Simulation summary

When SiH3(NMe2) adsorbed on Si(111), with one H on each top Si atom (coverage 0.87 per nm², intact) is calculated with ωB97M-V//r2SCAN+rVV10 (remark: not checked against measurements), the electronic adsorption energy ΔE<sub>ads</sub>, exothermic negative is -0.37 eV.
When the SiHF<sub>3</sub> adsorbate on Ir(211) is calculated with optB88-vdW//rev-vdW-DF2 (remark: the same calculation in rev-vdW-DF2 missed its lab check), the adsorbate binding energy (negative = attractive) is -0.34 eV and the formation energy E<sub>f</sub> with respect to gaseous HF, SiH<sub>4</sub> and H<sub>2</sub> is -4.41 eV.
We ran r2SCAN+rVV10 on Co(EtCp)2 adsorbed on hydroxylated α-Al2O3(0001), with 15.3 bridging OH per nm² (coverage 0.73 per nm², intact) (remark: not checked against measurements) and found that its electronic adsorption energy ΔE<sub>ads</sub>, exothermic negative is -1.01 eV.
We ran r2SCAN+rVV10 on NH3 adsorbed on α-cristobalite SiO2(101) with 4.9 Si-H per nm² (coverage 0.61 per nm², intact) (remark: not checked against measurements) and found that its electronic adsorption energy ΔE<sub>ads</sub>, exothermic negative is -0.25 eV.
We ran r2SCAN+rVV10//rev-vdW-DF2 on Al(CH3CH(CH2)CH3)2(Me-amd) adsorbed on Al-terminated RuAl(100) (Me-amd: N,N'-dimethylacetamidinate) (remark: the same calculation in rev-vdW-DF2 missed its lab check) and found that its adsorbate binding energy (negative = attractive) is -1.94 eV and its formation energy ΔE<sub>f</sub> with respect to solid aluminum and gaseous CH<sub>4</sub>, NH<sub>3</sub> and H<sub>2</sub> is 7.71 eV.
We ran vdW-DF2 on MeSH adsorbed on bare Mo(110) (coverage 0.89 per nm², intact) (remark: the same calculation in r2SCAN+rVV10 missed its lab check; at best metastable, as a reacted form is lower in r2SCAN+rVV10) and found that its electronic adsorption energy ΔE<sub>ads</sub>, exothermic negative is -0.98 eV.
We ran ωB97M-V//r2SCAN+rVV10 on TMA/GaN(10-10) (clean surface) (coverage 1.01 per nm², intact) (remark: not checked against measurements; partly dissociated, with a bond stretched by over 18%; counts from the monomer, though the vapour can be largely dimers; at best metastable, as a reacted form is lower in r2SCAN+rVV10) and found that its electronic adsorption energy ΔE<sub>ads</sub>, exothermic negative is -2.50 eV.
We ran ωB97M-V//r2SCAN+rVV10 on B<sub>2</sub>H<sub>6</sub> adsorbate on a fluorinated m-ZrO<sub>2</sub>(-111) slab, 18.0 F atoms/nm² (coverage 0.75 per nm², intact) (remark: not checked against measurements; the surface is metastable, as it has a lower form) and found that its electronic adsorption energy ΔE<sub>ads</sub>, exothermic negative is -0.41 eV.
When NO adsorbed on bare amorphous InGaZnO4 (coverage 0.86 per nm², intact) is calculated with HSE06-D3//r2SCAN+rVV10 (remark: not checked against measurements; one small patch, and a learned potential made the glass; a bond of the surface opens), the electronic adsorption energy ΔE<sub>ads</sub>, exothermic negative is -0.33 eV.
We ran rev-vdW-DF2 on Mo(N(CH3)2)4 adsorbed on Mo/Si-terminated tetragonal MoSi2(110) (remark: this method missed its lab check) and found that its adsorbate binding energy (negative = attractive) is -4.15 eV and its formation energy ΔE<sub>f</sub> with respect to solid molybdenum and gaseous CH<sub>4</sub>, NH<sub>3</sub> and H<sub>2</sub> is 5.05 eV.
When AlCl3 adsorbed on a β-Si3N4(10-10) surface terminated with 4.5 NH2 nm⁻² and 4.5 NH nm⁻² (coverage 0.76 per nm², intact) is calculated with ωB97M-V//r2SCAN+rVV10 (remark: not checked against measurements; counts from the monomer, though the vapour can be largely dimers), the electronic adsorption energy ΔE<sub>ads</sub>, exothermic negative is -2.75 eV.
We ran rev-vdW-DF2 on Al(CH<sub>3</sub>)<sub>2</sub>Br/Al<sub>3</sub>Sc(111) with mixed Al/Sc termination (remark: this method missed its lab check; some starts fell apart, so it may be short-lived) and found that its adsorbate binding energy (negative = attractive) is -1.47 eV and its formation energy ΔE<sub>f</sub> with respect to solid aluminum and gaseous HBr, CH<sub>4</sub> and H<sub>2</sub> is -1.32 eV.
When HfCp(NMe2)3 adsorbed on bare Pt(111) (coverage 0.94 per nm², intact) is calculated with vdW-DF2 (remark: the same calculation in r2SCAN+rVV10 missed its lab check), the electronic adsorption energy ΔE<sub>ads</sub>, exothermic negative is -1.59 eV.
When Ni(tmeda)Cl2 adsorbed on Al/Ni-terminated NiAl(110) precovered with 12.2 Al per nm² (1.64 nm² cell, tmeda: tetramethylethylenediamine) is calculated with r2SCAN+rVV10//rev-vdW-DF2 (remark: the same calculation in rev-vdW-DF2 missed its lab check on clean surfaces; an adsorbed state may be short-lived; it may split as it lands; may be bound too weakly, as this method favours another spin), the adsorbate binding energy (negative = attractive) is -1.83 eV and the shift in adsorption energy vs. the clean surface (positive if weaker) is -0.38 eV.
When SiMe3(OEt) adsorbed on Si0.5Ge0.5(100)-(2×1), with one H on each dimer atom (coverage 0.82 per nm², intact) is calculated with r2SCAN+rVV10 (remark: not checked against measurements; one random arrangement of the alloy), the electronic adsorption energy ΔE<sub>ads</sub>, exothermic negative is -0.42 eV.
When BuSH adsorbed on hydroxylated anatase TiO2(001), with 4.7 terminal OH per nm² (coverage 0.78 per nm², intact) is calculated with rev-vdW-DF2//r2SCAN+rVV10 (remark: not checked against measurements; the real surface's reconstruction is left out), the electronic adsorption energy ΔE<sub>ads</sub>, exothermic negative is -0.72 eV.
When NO adsorbed on fluorinated monoclinic HfO2(001), with 7.6 bridging F per nm² (coverage 0.95 per nm², intact) is calculated with r2SCAN+rVV10 (remark: not checked against measurements; one of several forms of this termination; the surface is metastable, as it has a lower form), the electronic adsorption energy ΔE<sub>ads</sub>, exothermic negative is -0.62 eV.
When NH3 adsorbed on Ru(0001) precovered with 2.9 tmm per nm² (1.02 nm² cell, tmm: trimethylenemethane) is calculated with rev-vdW-DF2 (remark: this method missed its lab check on clean surfaces), the adsorbate binding energy (negative = attractive) is -0.28 eV and the shift in adsorption energy vs. the clean surface (positive if weaker) is 0.91 eV.
We ran rev-vdW-DF2 on O<sub>2</sub> on the (111) surface of rhodium precovered with 4.0 chlorine atoms per nm² (1.01 nm² cell) (remark: this method missed its lab check on clean surfaces) and found that its adsorbate binding energy (negative = attractive) is -1.56 eV.
When CpH adsorbed on Al-terminated γ-TiAl(110) is calculated with r2SCAN+rVV10//rev-vdW-DF2 (remark: the same calculation in rev-vdW-DF2 missed its lab check; the slab's lower magnetic state isn't used), the adsorbate binding energy (negative = attractive) is -0.67 eV and the E<sub>f</sub> (vs. CH<sub>4</sub>(g), H<sub>2</sub>(g)) is 6.09 eV.
We ran rev-vdW-DF2 on CH<sub>4</sub> on the bare copper (100) surface (coverage 0.99 per nm², intact) (remark: the same calculation in r2SCAN+rVV10 missed its lab check) and found that its electronic adsorption energy ΔE<sub>ads</sub>, exothermic negative is -0.12 eV.
We ran ωB97M-V//r2SCAN+rVV10 on NF<sub>3</sub> on the Ge(100)-(2×1):H surface, one H on every dimer atom (coverage 0.78 per nm², intact) (remark: not checked against measurements; at best metastable, as a reacted form is lower in r2SCAN+rVV10) and found that its electronic adsorption energy ΔE<sub>ads</sub>, exothermic negative is -0.19 eV.
When SiMe3Cl adsorbed on bare β-Ga2O3(010) (coverage 0.73 per nm², intact) is calculated with rev-vdW-DF2//r2SCAN+rVV10 (remark: not checked against measurements; the surface is metastable, as it has a lower form; at best metastable, as a reacted form is lower in r2SCAN+rVV10), the electronic adsorption energy ΔE<sub>ads</sub>, exothermic negative is -0.93 eV.
When CH3CH2CH3 adsorbed on Al/Rh-terminated RhAl(110) is calculated with rev-vdW-DF2 (remark: this method missed its lab check), the adsorbate binding energy (negative = attractive) is -0.38 eV and the E<sub>f</sub> (vs. CH<sub>4</sub>(g), H<sub>2</sub>(g)) is 0.96 eV.
We ran RPBE-D3//r2SCAN+rVV10 on EtSH adsorbed on fluorinated wurtzite ZnO(10-10), with 11.9 F per nm² (coverage 0.75 per nm², intact) (remark: not checked against measurements; the surface is metastable, as it has a lower form; a bond of the surface opens) and found that its electronic adsorption energy ΔE<sub>ads</sub>, exothermic negative is -1.07 eV.